Calculated properties

cubic lead titanate | GGA-PBEsol | bulk modulus 190 GPa; vs measured: PbTiO3 (P4mm): bulk modulus 81.56 GPa
purple plague (AuAl2) (Fm-3m) | GGA-PBE | elastic constant C44 49.55 GPa
hexagonal InGaO3, uniaxial strain ∥ [0001]: +3% | GGA-PBEsol | hole mass (harmonic mean over directions) 1.701 m_e | energy relative to the unstrained cell 5.988 meV/atom | uniaxial stress, positive in tension 5.899 GPa
InAlN2 (P3m1), +1% uniaxial strain along [0001], other dimensions held | SevenNet-l3i5 (machine-learned potential) | energy relative to the unstrained cell 1.171 meV/atom | uniaxial stress, positive in tension 2.814 GPa
ordered W0.125Mo0.875N (P-6m2), uniaxial strain ∥ [1-100]: -1% | MACE-MPA-0 (machine-learned potential) | energy relative to the unstrained cell 1.686 meV/atom | uniaxial stress, positive in tension -5.461 GPa
rock-salt sodium iodide | SCAN | calculated smallest direct gap 4.420 eV; vs measured: band gap 5.9 eV (300 K, Tl-activated scintillator)
ordered W0.5Mo0.5S2 (P-6m2), at 0.5 GPa | SevenNet-0+D3(BJ) (machine-learned potential) (remark: without LO-TO splitting) | highest zone-center phonon frequency 424 cm-1
Sr3MnSb2O9 (P6_3/mmc) | r²SCAN | largest spin moment on one atom 4.460 μB
Mo2RhNiAl4 (R-3m), at 12 GPa | WC | density of states within about 0.2 eV of the Fermi level 1.041 states/eV per atom
tin dioxide (P3_221), in the TiO2 lattice | r²SCAN | lowest optical phonon at the zone centre (negative if imaginary) 83.87 cm⁻¹
rock-salt rubidium iodide | LDA | mean electronic relative permittivity 3.040 | long-wavelength refractive index (mean over directions) 1.744 | birefringence (extraordinary less ordinary index) 0.000; vs measured: electronic permittivity 2.63 (NaCl type), refractive index 1.62 (at 1550 nm)
Ba2SrPb3O9 (Cmmm) | GGA-PBEsol (remark: doubtful) | density of states within about 0.4 eV of the Fermi level 0.100 states/eV per atom
ordered RuGe0.75Si0.25 (R3) | PET-MAD-S 1.6+D3(BJ) (machine-learned potential) | shear modulus (Hill average) 71.44 GPa | Young's modulus (Hill average) 186.3 GPa | elastic constant C11 271.0 GPa | elastic constant C12 110.8 GPa | elastic constant C13 92.16 GPa | elastic constant C33 293.7 GPa
CaGa (Cmcm) | GGA-PBE | formation energy -0.47 eV/atom
InGaAlP3 (C222) | LDA (remark: doubtful: it includes the strain energy of another functional's geometry) | energy relative to the Imm2 order 0.561 meV/atom
NbTi3Si4 (Pmmm) | GGA-PBE | density of states within about 0.2 eV of the Fermi level 0.587 states/eV per atom
Ga2Al2P3As (Pm), (100) biaxial strain, ε_∥ = +3.6%, ε_⊥ = 0 | HSE06@PBE | calculated band gap 1.72 eV
tin disulfide, isolated sheet, biaxial in-plane strain ε = +3% | LDA | mean electron effective mass 0.38 m_e
SnSi3CGe3 (Cm), +3% biaxial strain parallel to (001) | GFN1-xTB (tight binding) | volume 21.1 Å³/atom
Ag2PbO2 (C2/c), -3% uniaxial strain along [100], other dimensions held | GGA-PBE | energy relative to the unstrained cell 4.442 meV/atom | uniaxial stress, positive in tension -2.320 GPa
MgCd2ZnSe4 (Amm2), uniaxial [100] strain of -3.6%, laterally clamped | GGA-PBEsol | energy relative to the unstrained cell 9.506 meV/atom | uniaxial stress, positive in tension -3.100 GPa
ordered Ta1.5Nb0.5C (Cm) | GGA-PBEsol | density of states within about 0.4 eV of the Fermi level 0.331 states/eV per atom | energy relative to the P2/m order -0.107 meV/atom
ordered Ga0.5Al0.5As (P3m1) | HSE06@PBE | calculated smallest direct gap 1.424 eV
PbWSe4 (I4_1/a) | PET-OMAD-S (machine-learned potential) | lowest optical phonon at the zone centre (negative if imaginary) 26.11 cm⁻¹